[DFT (r2SCAN)] Hf₅N₆H₂ (P3̄m1, No. 164): volume = 10.9 Å³ per atom
[DFT (r2SCAN)] YB₃O₆ (C2/c, No. 15): volume = 9.7 Å³ per atom
[DFT (r2SCAN)] ScTiSi (P4/nmm, No. 129): volume = 18.2 Å³ per atom
[DFT (r2SCAN)] La₃Bi₅Sc₇IrO₂₄ (P1, No. 1): volume = 13.1 Å³ per atom